DFT results

Calculations on monoclinic bismuth dioxide (No. 15) (uniaxial strain ε = +2% along [001]) with HSE06 yield a calculated Eg (direct) of 2.300 eV, an energy relative to the unstrained structure of 1.585 meV/atom and an axial stress under uniaxial loading (tensile positive) of 2.675 GPa. Experimentally, unstrained BiO2 (monoclinic, C2/c) has an optical gap of 2.0 eV (powder, UV-Vis diffuse reflectance).
Calculations on Mg4STe3 (Cm) (+1% biaxial strain in the (001) plane) with PBEsol yield an atomic volume of 30.5 Å³ per atom.
With PBEsol, we obtain for Li2SrCaAs2 (P-3m1) a directional harmonic mean hole mass ⟨1/mh*⟩⁻¹ of 0.193 mₑ, a Hill shear modulus of 36.51 GPa, a Hill-averaged Young's modulus of 86.22 GPa, an elastic stiffness c11 of 105.1 GPa and an elastic stiffness c12 of 19.81 GPa.
Calculations on rhombohedral Au2CuZn4 (No. 166) with rev-vdW-DF2 yield a density of states within about 0.2 eV of the Fermi energy of 0.279 states/eV per atom.